r²SCAN with hybrid band edges run on amorphous Ti0.6Si0.4O1.45N0.36 on GaN (remark: a learned potential made the glass) finished: hole injection barrier = 0.47 eV
r²SCAN with hybrid band edges run on a-Zn0.9Ta0.1O1.15/4H-SiC insulator-semiconductor interface (remark: a learned potential made the glass) finished: hole injection barrier = 1.652 eV
r²SCAN+rVV10 with HSE06 band edges run on Fd-3m LiGa(100) on Pnma PbBr2(100) (remark: this method failed a lab check: a barrier's change between two metals on one substrate) finished: Schottky barrier to the valence band = 3.04 eV
r²SCAN with HSE06 band edges run on crystalline RuZn/a-ZrO2 stack, interfacial oxygen 2 nm⁻² (remark: a learned potential made the glass; doubtful) finished: Schottky barrier to the valence band = 3.279 eV
r²SCAN with HSE06 band edges run on Be3Bi on amorphous HfSiO4 (remark: a learned potential made the glass; doubtful) finished: Schottky barrier to the valence band = 4.745 eV
r²SCAN with HSE06 band edges run on crystalline WZrN2/a-ZrO2 stack (remark: a learned potential made the glass; doubtful) finished: Schottky barrier to the valence band = 3.771 eV
r²SCAN with HSE06 band edges run on Ru3Mo on amorphous HfO2 (remark: a learned potential made the glass; doubtful) finished: Schottky barrier to the valence band = 3.677 eV
r²SCAN+rVV10 with HSE06 band edges run on monolayer BiOCl on TiN(100) (remark: this method failed a lab check: a barrier's change between two contacts, against spectra) finished: Schottky barrier to the valence band = 4.122 eV
r²SCAN with HSE06 band edges run on largely disordered Al3Y/a-HfSiO4 stack, interfacial oxygen 4.5 nm⁻² (remark: a learned potential made the glass; doubtful) finished: Schottky barrier to the valence band = 5.213 eV
r²SCAN with HSE06 band edges run on largely disordered PtZr on amorphous Al2O3 with 4.5 O/nm² between them (remark: a learned potential made the glass; doubtful) finished: Schottky barrier to the valence band = 4.188 eV
r²SCAN with HSE06 band edges run on IrZr/a-HfO2 stack (remark: a learned potential made the glass; doubtful) finished: Schottky barrier to the valence band = 4.056 eV
r²SCAN with HSE06 band edges run on Al3Ru on amorphous HfSiO4 (remark: a learned potential made the glass; doubtful) finished: Schottky barrier to the valence band = 4.827 eV